DFT results

Ag3PdSn2Zr2 (Pn-3m, No. 224) | mBEEF (remark: doubtful: the cell and its end members may not have kept one structure) | mixing enthalpy with respect to Fm-3m ZrPd2Sn and Fm-3m ZrAg2Sn: -8.208 meV per atom